Calculated properties

The (11-20) surface of InGaN2 (P3m1) (10.1 Å film) was studied in LDA (remark: doubtful: it includes the strain energy of another functional's geometry), where its E_surf equals 1.51 J/m². A (100)-oriented slab of WMoSi4 (t_film ≈ 9 Å, surface ∥ parent {110}_tet, Ta replacing the outermost Mo) was studied in PBE, where its ⟨dNN⟩ equals 2.561 Å, its vertical distance between the top and bottom atoms equals 6.965 Å and its distance from a substituted site to the nearest host atom in the film equals 2.640 Å. Vanadium at the titanium position in trigonal TiNb3Mo2C3 (P3m1) (1 of 4 replaced) was studied in PET-OMAD-S (machine-learned potential), where its substitutional energy equals 0.50 eV. Bi substituting for Sn in SnSi4C5 (P3m1) (1 in 4) was studied in PBE+D3(BJ) (remark: doubtful: the moment doesn't fit the electron count, so bands are partly filled on this k-mesh), where its total spin moment per cell equals 0.891 Bohr magnetons and its max. atomic spin moment ms equals 0.154 Bohr magnetons.